When the NO(a) → N(a) + O(a) dissociation step on the Al/Ni-terminated NiAl(110) facet is calculated with rev-vdW-DF2, the N-O bond length in the transition state (breaking bond) is 1.76 Å, the magnitude of the TS imaginary frequency with the slab atoms held fixed is 421 1/cm, the Bader charge on the adsorbate in the transition state (net) is -2.32 e and the zero-point vibrational energy correction to the forward reaction barrier is -0.03 eV.
We ran rev-vdW-DF2 on the reaction N2O* → N2* + O* on Cu(111) (remark: the saddle is mainly another motion than the bond's breaking) and found that its N-O bond length in the transition state (breaking bond) is 1.31 Å, its magnitude of the TS imaginary frequency with the slab atoms held fixed is 86 1/cm, its Bader charge on the adsorbate in the transition state (net) is -0.67 e and its zero-point vibrational energy correction to the forward reaction barrier is -0.05 eV.
When the NO(a) → N(a) + O(a) dissociation step on the Al/Co-terminated CoAl(110) facet is calculated with rev-vdW-DF2, the N-O bond length in the transition state (breaking bond) is 1.68 Å, the magnitude of the TS imaginary frequency with the slab atoms held fixed is 397 1/cm, the Bader charge on the adsorbate in the transition state (net) is -1.82 e and the zero-point vibrational energy correction to the forward reaction barrier is -0.05 eV.